Zr5C4N in C2/m, #12 by HISS => near-Fermi-level density of states (DOS, window half-width ≈ 0.4 eV) 0.120 states/eV per atom
tantalum nitride in P-62m, #189, Ni substitutional on Ta (NiTa) (6-fold site), sublattice concentration 1/18 by DFT-r2SCAN => near-Fermi-level density of states (DOS, window half-width ≈ 0.4 eV) 0.156 states/eV per atom, degree of spin polarisation around E_F 6.36 %, M_tot per cell 1.139 μB, largest single-site spin moment (m_max) 1.017 μB
Ca2Cu4GeAs3 in P-4m2 by DFT (LDA) => near-Fermi-level density of states (DOS, window half-width ≈ 0.4 eV) 0.284 states/eV per atom
VB3 in R-3m, #166, neutral B monovacancy (v_B) (4-fold site), 32-atom simulation cell by DFT-PBEsol => near-Fermi-level density of states (DOS, window half-width ≈ 0.4 eV) 0.312 states/eV per atom